Crystal; Symmetry; Case; Theory; Remark; Result
L10 CoNi; P4/mmm; at 5 GPa; DFT (r2SCAN); without LO-TO splitting; highest phonon wavenumber at q = 0 (without LO–TO splitting) 290 cm⁻¹
Ag6GeCrS8; Pm; -; r2SCAN+rVV10; doubtful: it includes the strain energy of another functional's geometry; heat of formation -0.32 eV per atom
Al4NP2As; R3m; -; DFT (r2SCAN); -; theoretical Eg 0.18 eV
SiGe2N4; P21/m; +3% biaxial strain in the (010) plane, other dimensions held; DFT (PBEsol); -; "mean distance to the closest neighbouring atom 1.807 angstrom; shortest center-to-vertex distance in the Ge coordination polyhedron 1.851 angstrom; longest Ge–neighbour distance in the first coordination sphere 1.901 angstrom"